Calculated properties

Q: What does PBEsol on HSE06 geometries give for the Be$_{B}$–Be$_{B}$ center in hexagonal boron nitride (at the measured lattice, charge 0, spin 1, about C1 symmetry, nucleus: Be with 3 N at 1.55 to 1.59 Å, part of the defect, 1.59 Å from the atom with the most spin)?
A: The ⁹Be isotropic hyperfine interaction constant a is 1.95 MHz, the ⁹Be anisotropic hyperfine parameter b (A∥ = a + 2b) is -0.77 MHz, the ⁹Be quadrupole coupling constant is 2.31 MHz and the spin-up minus spin-down electron count in the atom's Voronoi cell is 0.020 electrons.